Calculated properties

the orthorhombic MgZn$_2$O$_3$ (310) surface [Cmc2$_1$] was studied in r2SCAN meta-GGA, where its surface energy equals 1.24 J/m².

the rhombohedral TlBa$_2$F$_5$ (10$\bar{1}$1) surface [R3m] was studied in r2SCAN+rVV10, where its surface energy equals 0.37 J/m².

the rhombohedral La$_6$Cu$_7$Sb$_8$ (11$\bar{2}$0) surface [R3] was studied in r2SCAN meta-GGA, where its surface energy equals 0.90 J/m².

Within r2SCAN meta-GGA, the orthorhombic Dy$_2$S$_3$ (101) surface [Pnma] is found to have a surface energy of 0.64 J/m².

Within r2SCAN+rVV10, the (001) surface of Sc5Se6S2 [P21] is found to have a surface energy of 0.48 J/m².

the trigonal Nb$_3$GaSi$_5$ (11$\bar{2}$1) surface [P3$_1$21] was studied in r2SCAN meta-GGA, where its surface energy equals 1.96 J/m².

Within r2SCAN meta-GGA, the orthorhombic In$_4$Ga$_2$O$_9$ (310) surface [Cmcm] is found to have a surface energy of 1.19 J/m².

the tetragonal ZrFe$_2$Si$_2$ (103) surface [I4/mmm] was studied in r2SCAN meta-GGA, where its surface energy equals 1.78 J/m².